DFT results

Task: estimate the ωB97M-V/SMD//B3LYP-D4 with no outer waters result for aqueous [Ta(H3SiO4)(OH)4(H2O)] (distorted octahedral, singlet, ligand bound by 1 O, protonated at O ×3; ligand, in any protonation state: silicate).
Answer: Wiberg bond order of the Ta–O bond to the ligand 0.74, Ta–OH Wiberg bond index (min) 0.73, highest WBI among the Ta–OH bonds 0.95 and Wiberg index of the tantalum–water bond 0.27